DFT (r2SCAN) predicts that an In atom (neighbours O at 2.09, 2.10, 2.18, 2.26 and 2.27 Å; nearest metal Ga at 3.04 Å; 3.14 Å from the defect) at an O vacancy (charge +1; the missing O was bonded to 3 Ga; nearest metals Ga at 1.6 Å, Ga at 1.8 Å, Ga at 2.1 Å, In at 3.1 Å and Ga at 3.6 Å) in a-In-Ga-O (cation ratio In:Ga = 1:2) (remark: not checked against measurements; a learned potential made the glass; it may ionize in a larger cell; this method's Ga and In couplings were 30 to 70% too small in two measured radicals; the isotropic part lacks core polarization; this form is never the stable one in HSE06) has an isotropic hyperfine parameter a for In-115 of 125 MHz, a smallest-magnitude eigenvalue of the In-115 hyperfine matrix of 123 MHz, a ¹¹⁵In HFCC (intermediate-magnitude principal component) of 123 MHz and a principal hyperfine parameter Aii of ¹¹⁵In (largest in magnitude) of 128 MHz.
rev-vdW-DF2 predicts that SiH2CH3/Si-terminated Mo3Si(110) with an Mo precoverage of 17.7 nm⁻² (slab area 1.35 × 10⁻¹⁴ cm² per cell) (remark: this method missed its lab check on clean surfaces; an adsorbed state may be short-lived) has a formation energy relative to CH4(g), SiH4(g) and H2(g) of -1.67 eV and an adsorption energy difference from the bare surface (positive if weaker) of -0.59 eV.